{"formula": "wurtzite gallium(III) nitride", "case": "Au_{i} defect, total spin moment of 0 μB in the +1 charge state and 1 μB in the 0 charge state, with a metastable structure in the +1 charge state", "xc": "DD-r²SCAN", "remark": "one vibration describes it poorly; from an extrapolated curve; such values missed their lab check", "Huang–Rhys factor in charge state 0, starting from the geometry of charge state +1": 53}
{"formula": "monoclinic hafnium dioxide", "sg": "P21/c", "case": "Na_{Hf} defect, spin state with total moment 0 μB for defect charge -1 and 1 μB for defect charge -2", "xc": "DD-r²SCAN", "remark": "one charge is never the lowest (negative U); one vibration describes it poorly; from an extrapolated curve; such values missed their lab check", "Huang–Rhys factor in charge state -1, starting from the geometry of charge state -2": 46}
{"formula": "diamond-cubic Ge", "sg": "Fd-3m", "case": "interstitial Ge, net spin 0 μB at charge +2 and 1 μB at charge +1", "xc": "HISS", "remark": "one charge is never the lowest (negative U); one vibration describes it poorly; from an extrapolated curve; such values missed their lab check", "Huang–Rhys factor in charge state +1, starting from the geometry of charge state +2": 57}
{"formula": "β-trisilicon tetranitride", "case": "C_{Si}-H_{i} complex, spin state with total moment 0 μB for defect charge -1 and 1 μB for defect charge -2", "xc": "r2SCAN meta-GGA", "remark": "it has rearranged away from the named sites; one charge is never the lowest (negative U); one vibration describes it poorly; from an extrapolated curve; such values missed their lab check", "Huang–Rhys factor in charge state -2, starting from the geometry of charge state -1": 43}